Relaxed structures from a DFT study of interstitial O near the interface of amorphous SiO2 on amorphous InGaZnO4 (model 2)

They can include metastable forms and reference structures, such as a clean host or a free molecule. Learned potentials proposed many of the starting structures, and made any amorphous part.

A periodic cell (Ga20In20O151Si35Zn20, charge +1, net moment 1 μB), relaxed in r2SCAN:
246
Lattice="11 0 0 0 11 0 0 0 26.7144" pbc="T T T"
O 1.274 6.954 0.046
O 6.89 1.262 0.118
In 0.059 9.162 0.106
Zn 8.9 0.999 0.223
O 3.614 9.061 0.187
Zn 10.591 3.304 0.511
O 7.159 3.774 0.557
O 6.709 6.785 0.713
O 6.769 9.374 0.907
Zn 5.763 10.997 0.918
O 9.632 10.424 1.058
Ga 2.555 10.544 1.136
Zn 2.763 7.61 1.326
Zn 0.157 6.019 1.573
O 9.392 2.308 1.681
Zn 2.234 2.597 1.671
O 4.004 6.221 1.701
O 10.047 7.82 1.708
O 1.476 9.156 1.744
O 4.187 0.056 1.865
O 0.817 4.083 1.869
O 9.121 5.385 1.941
O 1.54 0.865 2.095
Zn 10.495 0.792 2.484
In 8.258 9.451 2.486
In 5.761 6.69 2.592
In 7.912 3.429 2.652
O 1.457 6.725 2.897
O 3.324 3.335 3
O 10.261 8.403 2.95
In 2.945 5.327 3.316
O 6.539 2.098 3.439
O 7.471 7.695 3.419
Ga 4.533 10.212 3.544
O 8.872 0.078 3.573
O 6.835 5.13 3.611
Ga 1.35 8.503 3.598
Ga 8.617 6.061 3.689
O 3.4 8.756 3.657
O 6.379 10.239 3.713
In 0.179 3.701 3.851
Zn 4.718 2.435 3.969
Zn 1.897 0.806 4.213
O 0.192 1.716 4.232
O 9.222 4.127 4.328
O 4.501 6.349 4.417
O 3.832 0.646 4.478
Ga 7.279 0.789 4.542
O 0.861 10.057 4.583
O 9.903 6.827 4.706
O 1.582 4.712 5.115
Zn 10.059 0.192 5.175
Zn 6.882 8.68 5.173
Ga 5.789 5.191 5.301
Ga 3.637 7.813 5.404
O 4.551 3.744 5.505
O 1.694 7.803 5.487
O 8.626 1.451 5.715
O 4.987 9.103 5.854
O 6.611 6.796 6.149
O 8.318 9.631 6.066
O 6.166 1.008 6.24
Ga 2.797 3.67 6.164
In 0.219 6.378 6.24
O 2.418 1.847 6.319
In 9.075 3.344 6.434
O 7.058 4.278 6.386
Ga 1.061 9.529 6.434
In 4.245 0.179 6.524
O 10.992 0.04 6.915
O 3.877 6.795 6.988
O 9.531 5.337 7.194
O 2.679 9.898 7.226
Zn 7.89 0.475 7.345
Zn 6.202 2.747 7.293
Ga 7.725 5.866 7.329
Ga 0.909 1.537 7.418
O 10.949 3.102 7.405
Zn 5.484 7.815 7.453
O 10.865 8.378 7.46
Ga 9.037 8.892 7.563
O 2.844 4.187 7.909
O 8.055 2.355 8.152
O 1.054 6.126 8.232
Ga 2.964 6.035 8.367
O 8.199 7.461 8.359
O 4.399 0.668 8.585
Zn 0.072 4.492 8.788
O 8.368 10.178 8.771
Zn 3.338 2.555 8.872
O 5.4 3.104 8.998
O 5.404 8.816 9.004
O 1.671 1.469 9.092
O 7.184 5.288 9.058
Ga 0.646 7.875 9.248
In 3.511 9.763 9.163
O 2.56 7.796 9.545
Ga 8.589 2.74 9.849
O 4.194 5.835 9.779
Ga 8.714 6.204 9.813
Ga 5.65 4.69 9.913
O 0.491 9.628 10.035
Zn 9.806 10.604 10.043
O 9.954 1.539 10.156
O 9.475 4.418 10.187
O 10.317 7.111 10.245
In 7.007 8.957 10.287
In 5.266 1.376 10.431
Ga 0.685 2.003 10.523
O 3.683 2.681 10.843
O 1.021 3.844 10.789
O 7.337 2.17 11.111
Ga 3.697 7.114 11.127
O 3.474 10.627 11.054
O 7.867 7.142 11.174
O 6.075 10.646 11.29
O 8.703 9.754 11.516
Ga 2.713 3.94 11.651
O 5.898 4.765 11.742
In 1.558 10.139 11.747
O 5.305 7.901 11.84
Zn 10.552 4.688 11.936
O 0.903 1.128 12.104
O 2.983 5.705 12.215
In 9.644 7.967 12.253
O 2.705 8.288 12.274
In 7.597 0.4 12.456
Zn 6.907 3.411 12.676
In 4.39 9.671 12.743
In 6.679 6.435 12.767
O 10.771 6.321 12.852
Zn 1.459 7.064 13.16
O 0.299 9.079 13.293
O 2.553 3.443 13.418
O 6.164 1.858 13.483
O 8.068 4.753 13.533
O 10.325 3.476 13.604
O 8.983 0.72 13.842
O 8.155 7.591 13.831
O 2.44 10.504 13.798
In 0.93 2.113 13.902
O 5.622 10.488 14.165
In 3.458 5.086 14.253
O 5.266 6.236 14.399
Si 1.136 9.865 14.482
Si 9.159 4.107 14.576
Si 5.606 1 14.751
O 0.167 0.081 14.995
O 2.163 6.513 15.059
Si 9.525 10.983 15.139
O 4.145 1.53 15.226
O 8.976 9.492 15.34
O 8.287 3.028 15.419
Si 8.162 8.11 15.363
O 4.019 8.246 15.622
O 1.631 2.473 15.743
Si 5.291 7.244 15.706
O 9.841 5.015 15.757
O 6.594 8.155 15.802
O 1.429 8.922 15.754
O 6.593 1.147 16.042
Si 2.511 7.768 16.043
Si 3.158 2.406 16.139
O 3.866 3.981 16.146
O 9.189 0.788 16.489
Si 7.982 1.854 16.481
O 8.853 7.234 16.513
O 5.083 6.219 16.947
Si 9.386 5.832 17.085
Si 4.647 4.739 17.413
O 2.527 7.484 17.619
O 3.173 1.928 17.671
O 5.916 3.878 17.826
O 8.228 5.064 17.918
O 7.978 2.413 17.994
O 10.547 6.16 18.166
O 0.756 0.75 18.436
Si 7.39 3.817 18.498
O 3.642 4.811 18.651
Si 2.034 1.739 18.795
Si 2.57 7.893 19.183
O 1.411 3.153 19.269
O 9.887 9.734 19.303
O 2.97 9.435 19.43
Si 10.866 0.023 19.595
Si 10.858 6.517 19.72
O 1.134 7.498 19.789
O 2.912 1.052 19.98
O 3.656 7.03 19.996
O 7.334 3.813 20.108
Si 3.797 5.439 20.143
O 9.914 1.093 20.384
O 0.121 5.112 20.506
O 9.705 7.384 20.479
Si 2.574 10.571 20.525
Si 9.318 8.948 20.649
Si 1.266 3.97 20.655
O 5.249 5.223 20.747
O 0.977 10.502 20.672
O 2.653 4.73 21.031
O 7.732 8.989 21.041
Si 6.492 4.419 21.348
Si 9.402 0.549 21.83
O 0.995 2.858 21.802
O 9.847 9.941 21.886
O 7.785 0.474 21.989
O 3.246 10.395 21.958
O 7.404 5.455 22.162
O 5.887 3.24 22.276
Si 7.285 9.938 22.307
O 5.699 9.782 22.413
O 10.041 1.499 22.966
Si 4.423 10.538 23.027
Si 0.471 2.232 23.178
O 4.872 1.051 23.357
O 9.632 4.907 23.406
O 8.881 7.325 23.418
Si 8.276 5.813 23.462
Si 5.3 2.578 23.603
O 7.897 9.643 23.803
O 1.392 1.156 23.999
O 3.933 3.293 24.181
O 0.491 3.422 24.272
O 0.938 5.964 24.364
O 3.897 9.851 24.389
Si 10.782 4.837 24.509
Si 8.927 8.568 24.45
O 6.428 2.736 24.771
O 7.467 5.539 24.809
O 3.177 7.317 24.946
O 10.37 9.073 24.912
O 5.627 8.248 25.444
Si 4.042 8.619 25.411
Si 2.057 6.283 25.491
Si 1.176 1.187 25.616
Si 3.433 3.422 25.707
O 8.254 8.051 25.881
O 2.771 4.872 25.954
O 10.71 1.647 26.135
O 10.194 4.847 26.054
O 2.3 2.309 26.238
O 1.562 10.745 26.244
Si 6.294 2.733 26.385
Si 6.778 8.145 26.552
O 4.694 3.009 26.681
In 8.217 5.505 26.692

A periodic cell (Ga20In20O151Si35Zn20), relaxed in r2SCAN:
246
Lattice="11 0 0 0 11 0 0 0 26.7144" pbc="T T T"
O 1.284 6.992 0.036
O 6.849 1.246 0.131
In 10.93 9.018 0.192
O 3.483 9.064 0.199
Zn 8.858 1.057 0.255
Zn 10.518 3.352 0.542
O 7.138 3.764 0.504
O 6.681 6.784 0.695
O 6.808 9.393 0.916
O 9.665 10.491 1.026
Zn 5.789 0.011 1.068
Ga 2.459 10.535 1.166
Zn 0.204 6.09 1.463
Zn 2.736 7.68 1.453
O 9.759 7.696 1.593
O 9.366 2.327 1.733
Zn 2.232 2.63 1.655
O 3.937 6.223 1.685
O 0.816 4.134 1.836
O 1.337 9.168 1.833
O 4.133 0.007 1.878
O 9.042 5.2 1.855
O 1.525 0.91 2.101
In 8.432 9.386 2.382
Zn 10.501 0.826 2.483
In 5.732 6.58 2.563
In 7.911 3.509 2.762
O 1.399 6.731 2.919
Ga 8.972 6.625 3.002
O 3.265 3.32 3.07
In 2.907 5.334 3.314
O 7.464 7.679 3.346
O 6.564 2.022 3.391
O 6.516 4.923 3.515
O 3.373 8.726 3.636
Ga 4.502 10.188 3.563
O 8.922 10.976 3.577
Ga 1.212 8.512 3.691
O 6.362 10.198 3.708
In 0.173 3.714 3.812
Zn 4.772 2.466 3.951
Zn 1.948 0.884 4.213
O 0.211 1.74 4.247
O 10.327 8.315 4.26
O 9.275 4.117 4.379
O 4.449 6.338 4.43
O 3.87 0.67 4.483
Ga 7.299 0.722 4.5
O 10.02 6.881 4.525
O 1.018 10.165 4.654
Zn 6.861 8.671 5.115
Zn 10.12 0.202 5.155
O 1.559 4.723 5.151
Ga 5.791 5.16 5.247
Ga 3.625 7.797 5.389
O 1.702 7.797 5.547
O 4.561 3.704 5.559
O 8.63 1.41 5.677
O 4.952 9.101 5.846
O 6.599 6.797 6.107
O 8.211 9.625 6.12
O 6.166 0.998 6.239
Ga 2.797 3.66 6.167
O 2.403 1.843 6.343
In 0.28 6.346 6.258
In 9.086 3.328 6.378
O 7.075 4.277 6.359
In 4.245 0.175 6.516
Ga 1.065 9.541 6.457
O 10.95 0.024 6.959
O 3.872 6.803 7.008
O 9.563 5.377 7.108
Zn 6.191 2.752 7.242
Zn 7.869 0.448 7.304
Ga 7.742 5.87 7.258
O 2.668 9.925 7.27
Ga 0.889 1.523 7.426
O 10.916 3.08 7.449
Zn 5.496 7.816 7.419
O 10.862 8.363 7.467
Ga 9.036 8.892 7.553
O 2.817 4.173 7.922
O 8.056 2.338 8.118
O 1.066 6.119 8.275
O 8.206 7.448 8.337
Ga 2.979 6.019 8.372
O 4.409 0.662 8.591
Zn 0.107 4.47 8.799
O 8.37 10.168 8.785
Zn 3.338 2.53 8.855
O 5.406 3.105 8.973
O 7.202 5.276 9.01
O 5.414 8.792 8.996
O 1.665 1.452 9.099
In 3.533 9.75 9.165
Ga 0.647 7.862 9.251
O 2.565 7.793 9.575
Ga 8.595 2.737 9.802
O 4.197 5.818 9.788
Ga 8.709 6.2 9.779
Ga 5.67 4.691 9.876
O 0.485 9.609 10.047
Zn 9.818 10.599 10.023
O 9.942 1.533 10.181
O 9.478 4.413 10.169
O 10.312 7.099 10.248
In 7.032 8.966 10.248
In 5.298 1.384 10.399
Ga 0.68 1.987 10.522
O 3.692 2.658 10.834
O 1.021 3.827 10.796
O 7.346 2.171 11.088
Ga 3.687 7.106 11.125
O 3.474 10.605 11.059
O 7.86 7.138 11.15
O 6.085 10.642 11.278
O 8.715 9.747 11.515
Ga 2.725 3.921 11.635
O 5.914 4.755 11.714
In 1.562 10.118 11.746
O 5.294 7.885 11.845
Zn 10.543 4.681 11.918
O 0.898 1.106 12.102
O 2.975 5.687 12.208
In 9.64 7.953 12.232
O 2.703 8.271 12.299
In 7.624 0.405 12.417
Zn 6.906 3.401 12.654
In 6.672 6.428 12.741
In 4.399 9.661 12.729
O 10.758 6.304 12.856
Zn 1.445 7.049 13.153
O 0.291 9.062 13.296
O 2.56 3.422 13.407
O 6.172 1.841 13.469
O 8.062 4.737 13.531
O 10.325 3.462 13.598
O 8.971 0.704 13.846
O 8.148 7.573 13.818
O 2.429 10.5 13.803
In 0.933 2.097 13.888
In 3.45 5.073 14.237
O 5.6 10.472 14.172
O 5.263 6.213 14.391
Si 1.129 9.85 14.48
Si 9.155 4.089 14.567
Si 5.602 0.988 14.735
O 0.157 0.06 15.001
O 2.151 6.49 15.056
Si 9.516 10.96 15.136
O 4.145 1.531 15.215
Si 8.152 8.089 15.349
O 8.969 9.468 15.337
O 8.287 3.007 15.412
O 4.011 8.221 15.62
O 1.621 2.457 15.733
Si 5.285 7.222 15.694
O 9.832 4.992 15.758
O 6.585 8.137 15.79
O 1.424 8.904 15.751
O 6.583 1.133 16.031
Si 2.502 7.745 16.035
Si 3.149 2.395 16.128
O 3.849 3.972 16.139
O 9.176 0.761 16.488
Si 7.975 1.833 16.469
O 8.835 7.208 16.503
O 5.084 6.201 16.942
Si 9.366 5.809 17.081
Si 4.633 4.723 17.403
O 2.514 7.455 17.611
O 3.16 1.913 17.661
O 5.896 3.85 17.813
O 8.204 5.042 17.911
O 7.966 2.391 17.981
O 10.521 6.139 18.168
O 0.741 0.736 18.423
Si 7.369 3.789 18.488
O 3.625 4.8 18.638
Si 2.021 1.721 18.786
Si 2.55 7.873 19.172
O 1.4 3.135 19.264
O 9.863 9.725 19.291
O 2.951 9.416 19.408
Si 10.847 0.01 19.582
Si 10.837 6.502 19.721
O 1.114 7.483 19.777
O 2.898 1.027 19.968
O 3.632 7.014 19.993
O 7.303 3.769 20.094
Si 3.781 5.422 20.133
O 9.902 1.089 20.364
O 0.112 5.096 20.502
O 9.688 7.38 20.474
Si 2.556 10.546 20.512
Si 9.295 8.944 20.644
Si 1.253 3.947 20.656
O 5.24 5.212 20.719
O 0.959 10.479 20.651
O 2.643 4.708 21.023
O 7.708 8.992 21.03
Si 6.479 4.407 21.332
Si 9.378 0.554 21.812
O 0.986 2.827 21.793
O 9.829 9.948 21.868
O 3.223 10.346 21.942
O 7.759 0.479 21.95
O 7.421 5.456 22.089
O 5.865 3.259 22.285
Si 7.261 9.946 22.298
O 5.676 9.779 22.424
O 10.007 1.514 22.943
Si 4.387 10.531 23.025
Si 0.445 2.23 23.184
O 4.812 1.061 23.285
O 9.641 4.948 23.365
Si 8.267 5.827 23.406
O 8.836 7.351 23.363
Si 5.257 2.571 23.594
O 7.897 9.674 23.78
O 1.333 1.15 24.024
O 3.893 3.286 24.173
O 0.48 3.45 24.237
O 0.934 5.987 24.358
Si 8.893 8.567 24.434
O 3.854 9.881 24.399
Si 10.774 4.863 24.488
O 7.43 5.519 24.724
O 6.378 2.682 24.764
O 3.165 7.334 24.922
O 10.333 9.022 24.942
Si 3.974 8.653 25.438
Si 2.056 6.304 25.485
O 5.558 8.305 25.5
Si 1.109 1.184 25.649
Si 3.394 3.419 25.703
O 8.164 8.027 25.811
O 2.755 4.882 25.94
O 10.167 4.875 26.02
O 10.653 1.714 26.129
O 2.254 2.32 26.236
O 1.466 10.748 26.283
Si 6.259 2.713 26.386
In 8.16 5.493 26.615
Si 6.742 8.169 26.567
O 4.653 3.003 26.675

A periodic cell (Ga40In40O301Si70Zn40, charge -1, net moment 1 μB), relaxed in HSE06:
491
Lattice="11 11 0 -11 11 0 0 0 26.7144" pbc="T T T"
In -0.053 20.216 0.03
In -2.713 5.68 0.065
In 0.001 9.013 0.097
O 3.539 9.043 0.104
O -7.474 9.078 0.147
O -4.091 12.396 0.139
In -2.611 16.68 0.094
O 1.621 17.844 0.085
Zn 8.988 12.117 0.228
O 6.968 12.336 0.175
Zn -2.105 12.077 0.256
O -3.812 3.871 0.538
Zn -0.396 14.285 0.526
O -3.716 14.905 0.539
Zn -0.324 3.505 0.628
O -0.949 18.319 0.593
O 6.816 6.913 0.74
O -4.297 6.905 0.764
O -4.154 9.479 0.938
O 6.76 9.47 0.92
O -1.274 10.524 0.986
O 9.635 10.486 1.04
Ga -8.474 10.516 1.118
Ga 2.56 10.485 1.093
Zn -5.128 11.133 1.06
Zn 5.807 11.125 1.058
Zn 2.72 7.565 1.252
O -1.227 7.838 1.365
Zn 0.34 17.004 1.378
Zn 2.856 18.701 1.461
Zn 2.308 13.594 1.621
O -1.544 2.397 1.718
O 3.991 6.215 1.705
O 1.366 20.132 1.704
Zn 2.294 2.579 1.787
O 1.447 9.157 1.795
O -6.814 11.038 1.828
O -1.579 13.361 1.759
O 4.007 17.199 1.762
O 4.178 10.98 1.9
O 0.874 15.063 1.856
O 0.938 4.055 2.033
O 1.58 11.873 2.019
O -1.978 5.33 2.064
O -9.441 11.84 2.107
O -1.899 16.425 2.161
Zn -0.264 6.5 2.299
In -2.471 9.231 2.308
Zn -0.49 11.747 2.427
Zn -0.488 0.841 2.477
In 8.285 9.518 2.473
In -3.095 3.452 2.622
In 5.767 6.608 2.567
In -5.26 6.717 2.652
In -3.016 14.588 2.796
O 1.495 6.785 2.95
O -1.01 19.215 2.911
O 3.313 14.343 3.021
O 1.305 17.67 2.972
O -7.578 14.311 3.105
In 2.92 5.294 3.265
In 2.893 16.327 3.313
O 7.364 7.76 3.407
O -4.336 13.039 3.393
O 6.543 13.143 3.438
Ga 0.826 19.457 3.435
O -3.512 7.664 3.484
O -7.394 8.642 3.49
Ga -6.449 10.202 3.507
O -4.468 15.946 3.524
Ga -2.025 17.744 3.464
Ga 1.678 8.528 3.629
O 3.54 8.656 3.553
Ga 4.586 10.155 3.648
O -2.016 10.814 3.564
O 8.907 11.14 3.553
O -4.223 5.12 3.683
O -4.62 10.24 3.724
O 6.432 10.33 3.673
Ga -2.483 6.001 3.823
In 0.201 14.587 3.79
In 0.141 3.681 3.908
Zn 1.942 11.691 4.022
Zn -6.13 13.429 4.001
Zn 4.707 13.427 3.98
Zn -9.093 11.729 4.156
O 0.28 12.61 4.222
O 0.242 1.702 4.275
O -1.823 4.061 4.393
O -0.894 6.685 4.427
Ga -3.61 11.689 4.428
O 4.397 6.255 4.51
O -7.18 11.607 4.467
O 3.815 11.646 4.481
Ga 7.293 11.819 4.516
O -1.657 14.877 4.457
O 4.441 17.277 4.461
O 0.809 20.995 4.534
O 0.966 9.953 4.589
O 1.594 4.673 5.143
Zn -4.164 8.728 5.107
O 1.563 15.64 5.145
Zn 6.794 8.687 5.25
Zn -0.85 11.139 5.153
Zn 10.073 11.223 5.165
O -1.528 17.681 5.226
Ga -7.415 7.812 5.297
Ga -5.174 16.152 5.254
Ga 5.751 16.165 5.348
O 1.634 18.778 5.436
Ga 3.801 7.719 5.578
O 1.853 7.767 5.596
O 4.556 14.702 5.557
O 4.907 9.239 5.654
O -2.356 12.282 5.699
O 8.603 12.42 5.736
O -6.321 14.649 5.663
O -6.065 9.086 5.83
O 6.588 6.795 6.027
Ga 2.859 3.643 6.147
In 0.257 6.372 6.146
O -2.752 9.545 6.129
O 8.28 9.652 6.082
O -4.419 6.749 6.188
O -4.859 12.025 6.249
O 6.139 12.014 6.245
Ga 2.811 14.651 6.205
In 0.327 17.288 6.249
O -3.749 15.347 6.304
In -1.977 3.303 6.444
O -3.959 4.254 6.443
O -8.537 12.839 6.386
Ga 1.08 20.489 6.39
Ga 1.148 9.456 6.451
In -6.758 11.196 6.508
In 4.217 11.206 6.539
O 2.55 12.837 6.534
In -1.854 14.171 6.456
Ga -2.761 17.017 6.551
O -10.969 11.018 6.884
O 0.072 10.954 6.893
O 3.79 17.855 6.975
O -1.468 5.34 7.125
O 4.034 6.814 7.209
O -8.326 9.908 7.215
Zn -4.796 13.858 7.206
O 2.708 9.908 7.308
Zn -3.23 11.384 7.292
Zn 7.831 11.398 7.318
Zn 6.178 13.713 7.324
O -1.238 16.138 7.258
Ga 0.916 1.524 7.41
O -0.11 3.047 7.401
Ga -3.294 5.838 7.361
Zn -5.58 7.844 7.394
O -0.139 8.336 7.443
Ga 0.982 12.408 7.487
O -0.05 13.901 7.541
O -0.092 19.388 7.473
Ga -1.918 19.872 7.511
Ga -1.969 8.847 7.586
O 2.84 4.168 7.893
Zn 5.875 7.054 7.943
O 2.854 15.208 7.938
O -2.682 18.285 8.016
O -2.98 13.291 8.128
O 1.043 6.122 8.195
O 8.031 13.291 8.178
O 1.084 17.127 8.285
Ga 2.931 5.987 8.395
O -2.777 7.406 8.387
Ga 2.977 17.05 8.378
Zn -0.048 4.539 8.648
O -6.632 11.65 8.601
O 4.494 11.579 8.63
Zn 0.024 15.47 8.74
O -2.666 10.131 8.785
O 8.385 10.079 8.779
Zn -7.685 13.534 8.863
Zn 3.301 13.538 8.876
O 5.54 8.667 8.967
O -5.606 8.806 8.992
O -5.56 14.098 8.989
O 5.37 14.096 9.035
O -4.218 16.626 9.044
O -3.812 5.251 9.097
In 3.691 9.621 9.133
In -7.496 9.748 9.145
O -9.374 12.478 9.112
Ga 0.625 7.853 9.242
O 1.689 12.386 9.188
Ga 0.607 18.836 9.251
O 2.531 7.788 9.595
Ga -2.475 17.197 9.609
O 2.54 18.817 9.603
Ga -2.417 2.724 9.849
Ga -2.297 6.19 9.84
Ga -2.456 13.695 9.813
O 4.208 16.865 9.788
O 3.974 5.69 9.931
Ga 5.631 15.69 9.934
Zn -1.248 10.59 10.049
Zn 9.801 10.593 10.038
Ga -5.464 15.66 9.964
O 0.398 9.575 10.075
O -1.723 15.431 10.138
O -0.824 18.09 10.131
O 0.427 20.549 10.137
O -1.069 1.522 10.211
O -1.51 4.397 10.159
O -1.099 12.522 10.226
O -0.677 7.061 10.264
In -4.026 8.958 10.283
In 7.002 9.048 10.316
In -5.708 12.382 10.37
In 5.229 12.381 10.442
Ga 0.64 12.98 10.536
Ga 0.663 2.004 10.552
O -7.271 13.698 10.833
O 0.937 14.823 10.804
O 1.035 3.803 10.906
O 3.649 13.689 10.865
O 3.484 10.501 11.031
O -7.564 10.579 11.049
O -3.691 13.152 11.113
O 7.332 13.19 11.131
Ga 3.664 18.129 11.14
O -3.193 18.186 11.085
O -3.146 7.148 11.183
Ga 3.583 7.086 11.193
O -4.951 10.657 11.291
O 6.067 10.684 11.321
O -2.352 9.743 11.533
O 8.683 9.78 11.541
Ga 2.642 14.938 11.649
Ga 2.745 3.927 11.678
In 1.554 10.118 11.696
O -5.71 7.903 11.846
In -9.452 10.117 11.775
O -5.149 15.75 11.793
O 5.9 15.779 11.765
Zn -0.423 4.694 11.937
O 5.2 7.874 11.889
Zn -0.578 15.702 11.862
O 0.894 1.106 12.125
O 0.907 12.108 12.114
In -1.393 18.944 12.125
In -1.372 7.976 12.24
O 2.954 16.698 12.2
O 2.9 5.69 12.318
O -8.286 8.285 12.342
O 2.618 8.266 12.336
In -3.413 11.403 12.443
In 7.604 11.444 12.447
In -6.612 9.684 12.719
Zn -4.114 14.403 12.686
Zn 6.9 14.422 12.697
O -0.254 17.339 12.749
In -4.359 17.456 12.704
In -4.339 6.453 12.767
In 4.327 9.644 12.782
O -0.294 6.324 12.881
Zn 1.401 7.027 13.232
Zn 1.395 18.11 13.196
O 0.247 9.104 13.279
O 0.295 20.046 13.332
O 2.653 3.391 13.45
O 2.52 14.471 13.426
O -4.799 12.832 13.517
O 6.165 12.853 13.497
O -0.645 3.453 13.632
O -2.925 4.724 13.582
O -0.701 14.454 13.583
O -2.941 15.73 13.55
O -2.872 7.599 13.834
O -8.6 10.533 13.821
O 2.412 10.504 13.779
O -2.87 18.581 13.77
In 0.99 2.111 13.9
O -2.061 11.674 13.869
O 8.914 11.678 13.902
In 0.915 13.122 13.886
O -5.422 10.475 14.18
O 5.544 10.494 14.186
In 3.427 16.12 14.229
In 3.466 5.078 14.284
O -5.751 6.237 14.405
O 5.273 6.216 14.404
Si 1.108 9.863 14.452
Si 1.113 20.869 14.502
Si -1.816 4.074 14.596
Si -1.848 15.076 14.573
Si -5.381 11.979 14.768
Si 5.581 12.003 14.751
O -10.873 11.065 15.022
O 0.149 11.068 15.005
O 2.162 6.481 15.115
O 2.152 17.535 15.075
Si 9.493 10.937 15.172
Si -1.488 10.96 15.159
O -6.823 12.545 15.247
O 4.127 12.568 15.205
O 8.994 9.426 15.35
Si -2.851 19.068 15.31
Si -2.845 8.093 15.37
O -2.028 9.469 15.382
O -2.665 2.988 15.455
O -2.704 14.013 15.455
O -6.975 8.245 15.635
O 4.015 8.236 15.592
O 1.667 2.468 15.75
Si -5.714 7.237 15.714
Si 5.291 7.241 15.685
O 1.425 8.905 15.71
O 1.613 13.48 15.724
O -1.124 15.974 15.74
O -1.129 4.985 15.774
O -4.405 8.134 15.827
O 6.588 8.159 15.759
O 1.441 19.943 15.781
Si 2.514 7.772 16.041
O 6.555 12.161 16.05
O -4.399 12.116 16.064
Si -7.808 13.425 16.146
Si 3.138 13.434 16.116
O 3.847 15.004 16.139
Si 2.517 18.786 16.057
O 3.894 4 16.174
O -2.145 7.198 16.497
O 9.124 11.711 16.533
O -1.814 11.771 16.509
Si -3.02 12.835 16.506
Si 7.962 12.824 16.499
O -2.209 18.146 16.453
O -5.922 6.216 16.953
O 5.087 6.248 16.95
Si -1.599 5.813 17.083
Si -1.579 16.804 17.056
Si 4.688 4.763 17.427
Si 4.64 15.737 17.41
O 2.552 7.54 17.623
O 3.161 12.951 17.644
O 2.555 18.507 17.633
O -7.772 12.97 17.681
O -5.016 14.933 17.805
O 5.916 14.888 17.821
O -2.758 5.043 17.904
O -3.04 13.387 18.024
O 7.946 13.398 18.008
O -2.659 16.013 17.961
O -0.402 17.216 18.092
O -0.451 6.162 18.17
O -10.172 11.786 18.39
O 0.763 11.756 18.407
Si -3.613 3.818 18.497
Si -3.571 14.816 18.526
O 3.724 4.822 18.693
O 3.648 15.802 18.655
Si -8.911 12.769 18.794
Si 2.026 12.756 18.766
Si 2.591 7.918 19.191
O 1.393 14.162 19.242
Si 2.612 18.891 19.199
O -1.047 20.773 19.191
O 1.465 3.173 19.29
O -1.101 9.752 19.267
O -7.97 9.423 19.469
O 3.001 9.453 19.454
Si 10.922 11.052 19.526
Si -0.124 11.035 19.569
Si -0.125 6.537 19.717
Si -0.121 17.538 19.662
O 1.149 7.519 19.771
O 1.175 18.485 19.789
O 2.914 12.079 19.94
O 3.669 7.05 20.002
O -8.036 12.057 19.958
O 3.693 18.012 19.997
O -3.651 3.871 20.103
O -3.668 14.853 20.13
Si 3.845 5.467 20.181
Si 3.789 16.418 20.153
O -1.023 1.137 20.288
O -1.069 12.117 20.338
O 0.092 16.12 20.434
O -1.279 18.429 20.374
O 0.163 5.138 20.498
O -1.279 7.416 20.456
Si -8.389 10.589 20.521
Si 2.586 10.611 20.516
Si -1.66 19.994 20.52
Si -1.683 8.977 20.614
O -9.988 10.517 20.611
O 0.989 10.52 20.641
Si 1.23 14.978 20.628
Si 1.303 3.994 20.673
O 5.287 5.291 20.818
O 7.746 9.05 20.845
O 5.209 16.151 20.795
O 2.689 4.754 21.045
O -3.271 9.03 20.979
O 2.606 15.748 21.009
Si -4.479 15.448 21.402
Si 6.501 15.408 21.372
Si 9.411 11.59 21.713
O 1.015 2.887 21.811
O -1.156 9.981 21.832
O 9.848 9.984 21.755
O 7.788 11.531 21.759
Si -1.602 11.584 21.781
O 0.96 13.87 21.769
O -3.219 11.517 21.886
O -7.756 10.47 21.971
O 3.251 10.504 21.952
Si 7.276 10.001 22.102
O -3.662 5.463 22.225
O 5.692 9.779 22.186
Si -3.723 9.99 22.241
O -5.311 9.844 22.347
O 5.979 14.164 22.253
O -5.113 14.252 22.279
O -3.551 16.426 22.255
O -0.964 1.508 22.878
O -0.981 12.534 22.92
Si 4.489 10.517 22.961
Si -6.562 10.592 23.028
Si 0.444 2.262 23.177
Si 0.453 13.253 23.165
O -2.184 18.452 23.343
O -1.407 4.991 23.409
O -2.219 7.392 23.372
O 5.076 11.962 23.36
O -6.082 12.085 23.39
O -1.261 16.087 23.432
Si -2.772 5.87 23.509
Si -2.663 16.91 23.516
O 7.877 9.783 23.597
Si 5.427 13.504 23.595
Si -5.671 13.619 23.638
O -3.106 9.733 23.725
O -9.638 12.221 24.029
O 1.362 12.171 23.974
O 4.02 14.151 24.122
O 0.4 3.455 24.245
O -7.039 14.328 24.199
O 0.494 14.457 24.224
O 0.917 5.971 24.319
O 3.966 9.811 24.297
Si -2.134 19.729 24.34
Si -2.114 8.636 24.406
O -7.104 9.89 24.365
O 1.066 16.965 24.411
Si -0.265 4.883 24.518
Si -0.135 15.891 24.542
O 3.201 7.309 24.794
O 6.534 13.742 24.764
O -4.535 13.828 24.779
O 3.307 18.32 24.849
O -0.686 20.229 24.795
O -3.509 5.613 24.89
O -0.669 9.1 24.863
O -3.369 16.662 24.91
Si 2.049 6.346 25.415
Si 4.019 8.599 25.354
Si -6.965 8.666 25.397
O 5.582 8.22 25.481
O -5.38 8.379 25.496
Si 2.265 17.248 25.467
Si 1.182 12.172 25.603
Si 3.527 14.337 25.641
Si 1.2 1.281 25.656
Si 3.473 3.505 25.728
O 8.139 8.343 25.743
O -2.823 8.146 25.807
O 2.992 15.827 25.824
O 2.761 4.936 25.912
O -0.838 4.894 26.052
O -0.259 12.696 26.109
O -0.711 15.846 26.082
O -0.226 1.796 26.209
O 1.557 10.737 26.214
O 2.351 13.294 26.184
O -9.473 10.812 26.25
O -8.624 13.357 26.254
Si 6.383 13.781 26.382
Si -4.63 13.89 26.407
O 1.326 7.112 26.63
Si -4.226 8.257 26.586
Si 6.764 8.258 26.553
O 4.765 13.947 26.64
O -6.238 14.181 26.69
